Simulation summary

Q: What does PET-MAD-S 1.6 (machine-learned potential) give for K2CaCdSb2 in No. 115 (remark: without LO-TO splitting)?
A: The highest-frequency Γ mode without LO–TO splitting is 206 cm^-1.